rev-vdW-DF2 run on GeSbTe (C2/m, monoclinic) finished: calculated band gap Eg of an isolated single layer = 0.00 eV
r2SCAN meta-GGA run on AgZn3GaS5 (P1) finished: modulus of rigidity = 29 GPa, Young modulus = 78 GPa
r2SCAN meta-GGA run on Sm2Mn2Fe15 (R-3m) finished: volume = 14.2 Å3/atom
r2SCAN+rVV10 run on CuMg2GaSe4 (I-42m, tetragonal) finished: lattice thermal conductivity along the most conductive direction at 300 K (BTE, r2SCAN) = 6.23 W/m-K
G₀W₀@r2SCAN run on Y2PdSe (R-3m) finished: excited-electron lifetime at 2 eV from one-shot GW = 4.1 fs, G0W0 electron inelastic mean free path at 2 eV = 1.3 nm, G0W0 electron inelastic mean free path at 5 eV = 0.7 nm, G0W0 hole lifetime at 2 eV = 4.6 fs, hole IMFP at 2 eV (G0W0) = 1.5 nm
r2SCAN+rVV10 run on ordered PrTe0.5S0.5 (R3m, rhombohedral) (remark: 4f levels left out) finished: calculated bandgap energy = 0.00 eV
r2SCAN+rVV10 run on Ag2Mg2TeO6 (C2/m, monoclinic) finished: E_form = -1.62 eV atom⁻¹
HSE06 hybrid DFT run on double perovskite Ca2InOsO6 finished: calculated bandgap energy = 2.36 eV